First-principles data

[PET-OMAD-S (machine-learned potential)] In4ScN5 (space group No. 8): shear modulus (Hill average) = 47.13 GPa, Young's modulus (Hill average) = 126.4 GPa, Poisson's ratio (Hill average) = 0.341, longitudinal speed of sound in a polycrystal = 5.594 km/s, transverse speed of sound in a polycrystal = 2.745 km/s, elastic Debye temperature = 370.1 K